First-principles data

We ran r2SCAN, against HSE06's band edges on an O-site vacancy in alumotantite (aluminum tantalate) and found that its depth of the V_O donor level below the conduction band edge is 0.85 eV and its trap depth of the deepest defect level, relative to the nearest band edge is 1.18 eV.
We ran the study of adsorption in HSE06 (starting from r2SCAN's structures) on the (010) surface of Ho2PSe (space group Pmmn) and found that its H adsorption energy (HSE06) is 0.13 eV.
When MnIrO4 (space group I4_1md) is calculated with r2SCAN+rVV10, the V/N is 9.9 Å3/atom.
When the (100) facet of In4SnS4 (space group Pa-3) is calculated with DFT (r2SCAN), the surface energy per unit area is 0.57 J/m^2.
We ran r2SCAN+rVV10 on the (001) facet of Ba2PtSb2 (space group C2/m) and found that its E_vac − EF is 2.96 eV.
When MgIn2Ge3Te2 (space group C2) is calculated with DFT (r2SCAN), the bulk modulus B0 is 42 GPa.
When Ba2IrO3 (space group Immm) is calculated with DFT (r2SCAN), the calculated density is 8.17 g/cm3, the energy relative to competing phases is 63 meV/atom, the atomization energy per atom is 5.41 eV/atom and the electronic DOS g(EF) is 0.27 per eV per atom.
We ran r2SCAN+rVV10 on stannite Cu2HgGeS4 and found that its crystal elongation from the Wulff construction is 1, its equilibrium crystal shape (ECS) flatness is 1.29, its mean surface energy of the equilibrium morphology is 0.599 J/m^2 and its ΔEf (5 nm particle) is -0.281 eV/atom.